MgHg2Zn3Se6 (space group Cm) was studied in DFT-PBEsol, where its volume equals 25.0 Å³ per atom.
KCaTa2O6 (space group Fm-3m) was studied in MS2, where its near-Fermi-level density of states (DOS, window half-width ≈ 0.2 eV) equals 0.161 states/eV per atom.
Within DFT (r2SCAN), Ba3Sr3Zn2CdGe3 (space group Imm2) is found to have a volume of 31.4 Å³ per atom.
Within rVV10, NbW2MoTe8 (space group P3m1) is found to have a computed E_g of 0.00 eV.
CsRbPdC2 (space group P3m1) was studied in hybrid DFT (HSE06), where its computed smallest valence-to-conduction band gap at the same k-point equals 2.549 eV.
Within MACE-MPA-0 (machine-learned potential), ZrV3Co4Ge4 (space group Pm) is found to have a shear modulus (VRH average) of 62.13 GPa, an E_Hill of 166.9 GPa, a ν (Hill average) of 0.343, a longitudinal acoustic velocity (polycrystalline average) of 5.774 km/s, a transverse sound velocity v_t of the polycrystalline aggregate of 2.822 km/s and a θ_D from the mean sound velocity of 394.8 K.
CuIn4 (space group Im-3m) was studied in MS0, where its near-Fermi-level density of states (DOS, window half-width ≈ 0.2 eV) equals 0.376 states/eV per atom.
Within PBEsol+DMFT, MgTi2TaO6 (space group R3) is found to have a largest persistent d-electron local moment in the paramagnet of 0.706 Bohr magnetons, a maximum short-time (τ = 0) d-shell moment of 1.494 Bohr magnetons and a quasi-particle mass in units of the bare band mass of 1.689.
Within MACE-MPA-0 (machine-learned potential), LaNa2BiS4 (space group P-1) (-3% uniaxial deformation along [001]) is found to have a strain energy of 3.667 meV per atom and a uniaxial normal stress (compression negative) of -1.640 GPa.
Within DD-r2SCANH, K2ZrTiO6 (space group Cm) (+0.8% uniaxial strain along [100]) is found to have a computed E_g of 4.88 eV.
ZrCoGe2 (space group P4/nmm) was studied in SCAN+rVV10, where its reflectance (589 nm) equals 55.24 %, its real refractive index (589 nm) equals 3.002, its extinction coefficient κ (λ = 589 nm) equals 3.289, its real refractive index (193 nm) equals 1.712 and its extinction coefficient κ (λ = 193 nm) equals 2.355.
MgCuSTe (space group P4/mmm) (at 1.5 GPa) was studied in DFT (r2SCAN), where its near-Fermi-level density of states (DOS, window half-width ≈ 0.2 eV) equals 0.398 states/eV per atom and its average Fermi velocity equals 5.208 10⁵ m/s.
LiTaS3 (space group Pnma) (+3% (010) biaxial strain, out-of-plane dimension fixed) was studied in CAM-B3LYP, where its computed E_g equals 4.57 eV.
Rb2KAg3Sb2 (space group R-3m) (+2% (10-10) biaxial strain, out-of-plane dimension fixed) was studied in GW (G0W0@r2SCAN), where its computed E_g equals 2.02 eV.
Within HSE06@PBE, NaBaHfNbO6 (space group F-43m) is found to have a computed smallest valence-to-conduction band gap at the same k-point of 4.357 eV.
Within hybrid DFT (HSE06), Y4In3GaO12 (space group P-1) is found to have a computed E_g of 4.41 eV.
LiAuBi2Se4 (space group P2/m) (on the lattice of LiAgBi2Se4) was studied in hybrid DFT (HSE06), where its computed E_g equals 0.00 eV.
Ni8Sb2P (space group C2/m) (on the lattice of Ni8As2P) was studied in PBEsol+DMFT, where its computed E_g equals 0.00 eV.
Within OFR2, Au4SnSb (space group P4mm) is found to have a near-Fermi-level density of states (DOS, window half-width ≈ 0.2 eV) of 0.297 states/eV per atom.
Pd2AgCu3 (space group I4/mmm) (I4/mmm order with 67% unlike pairs) was studied in DFT (r2SCAN), where its volume equals 13.5 Å³ per atom.
Ti2CN (space group P3m1) was studied in TPSS (remark: doubtful: it includes the strain energy of another functional's geometry), where its total energy with respect to the P-3m1 configuration with 33% unlike-atom pairs equals 6.682 meV per atom.
Within PBEsol+D3(BJ), wurtzite aluminium nitride (applied [1-100]–[11-20] shear of +1.5%) is found to have a direction-averaged hole mass m_h (harmonic mean) of 0.684 m_0, a strain energy of 0.864 meV per atom and a shear stress component of 1.790 GPa.
ReNi7 (space group Fm-3m) was studied in TM, where its net magnetic moment μ equals 0.34 μ_B/atom.
Within DFT-PBEsol, Nb7Mo (space group I4/mmm) is found to have a volume of 17.2 Å³ per atom.
Within DFT (r2SCAN), CoCuSn2 (space group P-3m1) is found to have a unit-cell parameter a of 4.001 Å, a c of 5.079 Å, a density ρ of 8.489 g/cm³ and a mean NN distance of 2.560 Å.
ordered Hf2Te0.5S0.5 (space group Pmma) was studied in hybrid DFT (HSE06) (remark: doubtful: it includes the strain energy of another functional's geometry), where its total energy with respect to the P-6m2 configuration with 0% unlike-atom pairs equals 49.91 meV per atom.
Within DFT (LDA), Ti8Co3Cu5 (space group P4mm) (remark: doubtful: it includes the strain energy of another functional's geometry) is found to have a heat of formation of -0.13 eV per atom.
Within DFT-PBEsol, Li2CP2 (space group I4/mmm) is found to have a volume of 23.5 Å³ per atom.
Within MACE-MPA-0 (machine-learned potential), V6CrGe (space group Pm-3) (-1.2% uniaxial strain along [001]) is found to have a volume of 12.8 Å³ per atom.
TiFe2Ge (space group Fm-3m) (lattice parameters set to HfFe2Ge values) was studied in SevenNet-0 (machine-learned potential), where its B_0 equals 93 GPa.
Within DFT (r2SCAN), silver(I) dicyanamide (space group Pnma) (remark: doubtful) is found to have a heat of formation of 0.34 eV per atom.
Within DD-r2SCANH, Cs2CeBr6 (space group P-3m1) (lattice parameters set to Cs2CeCl6 values) is found to have a computed E_g of 3.57 eV.